Simulation summary

According to r²SCAN, Na substituting for Zr in CrB-type ZrAl (Cmcm) (1 in 12) has a lattice constant a of 3.373 Å, a lattice constant b of 10.92 Å, a lattice constant c of 4.297 Å, a mean distance from the doped site to its 13 nearest neighbours of 3.165 Å and a change in volume per atom of 0.793 %. According to HSE, Cd$_3$HgZn$_2$Se$_6$ (cadmium mercury zinc selenide) (Cm, #8) has a lattice constant a of 15.66 Å, a lattice constant b of 4.233 Å and a lattice constant c of 10.16 Å. According to r²SCAN, InMnGaF$_6$ (indium manganese gallium fluoride) (P312, #149) has a lattice constant a of 5.423 Å and a lattice constant c of 5.829 Å. At the r²SCAN level, GaAl2AsSb2 (I-4m2) shows a lattice constant a of 4.244 Å and a lattice constant c of 17.95 Å. At the r2SCAN+D3(BJ) level, ordered HfS$_{0.75}$Se$_{0.75}$Te$_{0.5}$ (Cm, #8) shows a lattice constant a of 26.08 Å, a lattice constant b of 3.752 Å and a lattice constant c of 6.501 Å. According to r²SCAN, the Ir-Ni compound Ir$_3$Ni (P4/mmm, #123) has a lattice constant a of 2.704 Å and a lattice constant c of 7.276 Å. At the r²SCAN level, a cadmium atom occupying a sodium lattice site (CdNa) in Na$_2$HgSe$_2$ (sodium mercury selenide) (I4/mmm, #139) (sublattice concentration 1/10) shows a lattice constant a of 4.187 Å, a lattice constant c of 16.58 Å, a mean distance from the doped site to its 5 nearest neighbours of 2.838 Å and a change in volume per atom of -0.922 %. According to r²SCAN, the Cr-Ru-Zn compound CrRu$_2$Zn (P4/mmm, #123) has a lattice constant a of 2.914 Å and a lattice constant c of 6.105 Å. At the r²SCAN level, a chlorine atom occupying a selenium lattice site (ClSe) in chalcopyrite CuInSe$_2$ (I$\bar{4}$2d, #122) (sublattice concentration 1/16) shows a lattice constant a of 5.831 Å, a lattice constant c of 11.76 Å, a mean distance from the doped site to its 4 nearest neighbours of 2.822 Å and a change in volume per atom of 1.729 %. At the r²SCAN level, WTi$_3$O$_8$ (tungsten titanium oxide) (C2/m, #12) shows a lattice constant a of 9.316 Å, a lattice constant b of 5.919 Å and a lattice constant c of 4.654 Å. According to r²SCAN, an antimony atom occupying a selenium lattice site (SbSe) (next to 2 Cd and 2 Hg) in ordered Mg$_{0.25}$Cd$_{0.5}$Hg$_{0.25}$Se (Pmm2, #25) (sublattice concentration 1/16) has a lattice constant a of 4.319 Å, a lattice constant b of 8.642 Å, a lattice constant c of 6.149 Å, a mean distance from the doped site to its 4 nearest neighbours of 2.730 Å and a change in volume per atom of 1.145 %. At the r²SCAN level, an arsenic atom occupying a silicon lattice site (AsSi) (5-fold site) in La$_2$ScPd$_4$Si$_3$ (lanthanum scandium palladium silicide) (C222, #21) (sublattice concentration 1/9) shows a lattice constant a of 6.073 Å, a lattice constant b of 6.095 Å, a lattice constant c of 10.49 Å, a mean distance from the doped site to its 5 nearest neighbours of 2.638 Å and a change in volume per atom of 0.667 %. According to HSE, Cd4HgTe5 (Cm) has a lattice constant a of 15.39 Å, a lattice constant b of 4.644 Å, a lattice constant c of 11.37 Å, a density of 6.053 g/cm³, a mean distance to the nearest neighbour of 2.841 Å and a β of the conventional cell of 119.5 °. At the r²SCAN level, Sc5Rh2Au (Fmmm) shows a lattice constant a of 10.02 Å, a lattice constant b of 10.02 Å and a lattice constant c of 12.62 Å. According to r²SCAN, a palladium atom occupying a platinum lattice site (PdPt) in Ba-Pt-Al compound BaPt$_2$Al$_2$ (I4/mmm, #139) (x_Pd = 25%) has a lattice constant a of 4.236 Å, a lattice constant c of 12.11 Å, a mean distance from the doped site to its 4 nearest neighbours of 2.542 Å and a change in volume per atom of 0.375 %. According to r²SCAN, a tin atom occupying an indium lattice site (SnIn) (site 1 of 4) in Ca-Y-In compound CaY$_2$In$_9$ (P4/mmm, #123) (sublattice concentration 1/18) has a lattice constant a of 4.635 Å, a lattice constant c of 13.91 Å, a mean distance from the doped site to its 12 nearest neighbours of 3.299 Å and a change in volume per atom of 0.294 %. At the r²SCAN level, a manganese atom occupying a vanadium lattice site (Mn$_\text{V}$) in Zr-Nb-V compound ZrNbV$_4$ (F$\bar{4}$3m, #216) (sublattice concentration 1/16) shows a lattice constant a of 7.216 Å, a mean distance from the doped site to its 6 nearest neighbours of 2.431 Å and a change in volume per atom of -0.734 %. According to r²SCAN, a gold atom occupying a copper lattice site (AuCu) in Ni-Cu-Al compound Ni$_3$CuAl$_4$ (Pmmm, #47) (sublattice concentration 1/4) has a lattice constant a of 2.905 Å, a lattice constant b of 4.099 Å, a lattice constant c of 8.201 Å, a mean distance from the doped site to its 14 nearest neighbours of 2.732 Å and a change in volume per atom of 1.761 %. According to r²SCAN, an antimony atom occupying a tin lattice site (SbSn) in Au$_3$SnP$_7$ (gold tin phosphide) (P2$_1$/m, #11) (sublattice concentration 1/4) has a lattice constant a of 6.337 Å, a lattice constant b of 11.07 Å, a lattice constant c of 6.466 Å, a mean distance from the doped site to its 6 nearest neighbours of 2.761 Å and a change in volume per atom of 0.464 %. At the r²SCAN level, Mo$_2$GaC (molybdenum gallium carbide) (R3m, #160) shows a lattice constant a of 3.024 Å, a lattice constant c of 19.91 Å, a density of 8.644 g/cm³, a mean distance to the nearest neighbour of 2.269 Å and a shortest distance between two atoms of 2.113 Å. As measured, Mo2GaC (P63/mmc) has a density of 8.79 g/cm³ (theoretical density from lattice parameters). According to GGA-PBEsol, LiErS$_2$ (lithium erbium sulfide) (R$\bar{3}$m, #166) has a lattice constant a of 3.855 Å, a lattice constant c of 17.91 Å, a density of 5.149 g/cm³, a mean distance to the nearest neighbour of 2.678 Å and a mean distance from Er to its 6 nearest neighbours of 2.685 Å. As measured, it has a = 3.875, c = 18.63 Å (α-NaFeO2 type, X-ray diffraction). According to r²SCAN, CdI$_3$ (cadmium iodide) (C2, #5) has a lattice constant a of 13.12 Å, a lattice constant b of 6.913 Å and a lattice constant c of 9.425 Å. According to r²SCAN, LiCoPO$_4$ (C2/c, #15) has a lattice constant a of 5.446 Å, a lattice constant b of 8.130 Å and a lattice constant c of 6.178 Å. According to r²SCAN, a tellurium atom occupying a sulfur lattice site (TeS) in stannite Cu$_2$ZnSiS$_4$ (sublattice concentration 1/16) has a lattice constant a of 5.272 Å, a lattice constant c of 10.57 Å, a mean distance from the doped site to its 4 nearest neighbours of 2.523 Å and a change in volume per atom of 2.656 %. According to r²SCAN, a carbon atom occupying a boron lattice site (CB) in La$_3$Rh$_9$B$_2$Ge (P$\bar{3}$m1, #164) (x_C = 25%) has a lattice constant a of 6.133 Å, a lattice constant c of 7.649 Å, a mean distance from the doped site to its 6 nearest neighbours of 2.050 Å and a change in volume per atom of -0.226 %. According to GGA-PBEsol, a ruthenium atom occupying an iron lattice site (RuFe) in Fe-Pt-Ni compound Fe$_2$PtNi$_5$ (Cmmm, #65) (x_Ru = 25%) has a lattice constant a of 7.193 Å, a lattice constant b of 7.156 Å, a lattice constant c of 3.571 Å, a mean distance from the doped site to its 12 nearest neighbours of 2.545 Å and a change in volume per atom of 1.719 %. At the r²SCAN level, scheelite CaWO$_4$ shows a lattice constant a of 5.258 Å, a lattice constant c of 11.36 Å, a density of 6.088 g/cm³, a mean distance to the nearest neighbour of 1.906 Å and a shortest distance between two atoms of 1.799 Å. In the lab, CaWO4 (I41/a) shows a = 5.26, c = 11.35 Å (scheelite) and a density of 6.1 g/cm³ (scheelite, synthetic). At the r2SCAN+D3(BJ) level, an arsenic atom occupying a tellurium lattice site (AsTe) (site 2 of 4) in ordered Hf$_{0.75}$Zr$_{0.25}$SeTe (P3m1, #156) (sublattice concentration 1/12) shows a lattice constant a of 3.836 Å, a lattice constant c of 26.05 Å, a mean distance from the doped site to its 3 nearest neighbours of 2.629 Å and a change in volume per atom of -0.829 %. According to r²SCAN, Cu substituting for Pt (site 2 of 2) in Fe4Pt3Ni (P4/mmm) (16.7% Cu) (remark: doubtful: the k-mesh, or the interpolation on it, may be too coarse) has a lattice constant a of 2.662 Å and a lattice constant c of 14.72 Å. At the r²SCAN level, the Sc-Rh-Cu-Zn compound Sc$_4$Rh$_2$CuZn (R$\bar{3}$m, #166) shows a lattice constant a of 4.592 Å and a lattice constant c of 22.50 Å. At the r²SCAN level, Pd$_2$Ge (palladium germanide) (I4/mmm, #139) shows a lattice constant a of 4.000 Å and a lattice constant c of 6.163 Å. At the r²SCAN level, a germanium atom occupying a gallium lattice site (GeGa) in Hf-Cu-Ga compound Hf$_2$Cu$_2$Ga (P4/mbm, #127) (sublattice concentration 1/6) shows a lattice constant a of 6.506 Å, a lattice constant c of 3.870 Å, a mean distance from the doped site to its 4 nearest neighbours of 2.563 Å and a change in volume per atom of -0.081 %.